DFT results

Crystal	Space group	System	Method	Remark	Result
wurtzite AlN	P63mc	Be on Al's site next to Ti on Al's site, charge -1, spin 1/2, about Cs symmetry, nucleus: Al with 4 N at 1.85 to 1.90 Å, 3.22 Å from the atom with the most spin, mean of 2 alike	HSE06	the sign means little, as η is near 1	quadrupole coupling constant C_Q(²⁷Al) -2.33 MHz; electric field gradient asymmetry parameter 0.92
corundum (alumina)	-	Al-site Os, charge +1, spin 1, about C1 symmetry, nucleus: Al with 6 O at 1.85 to 1.97 Å, 3.3 Å from the atom with the most spin	HSE06	not fully relaxed	quadrupole coupling constant C_Q(²⁷Al) -1.40 MHz; electric field gradient asymmetry parameter 0.74; Voronoi spin population of the atom 0.006 electrons; s-projected spin magnetization within the atom's PAW sphere 0.002 electrons; p-orbital spin population in the atom's PAW sphere 0.003 electrons; d-projected spin magnetization within the atom's PAW sphere 0.002 electrons
monoclinic hafnium oxide	-	Hf-site Nb paired with Hf-site Al, charge -1, spin 1/2, about C1 symmetry, nucleus: Al with 6 O at 1.85 to 2.11 Å, part of the defect, 3.77 Å from the atom with the most spin	PBEsol on HSE06 geometries	-	quadrupole coupling constant C_Q(²⁷Al) -3.01 MHz; Voronoi spin population of the atom 0.001 electrons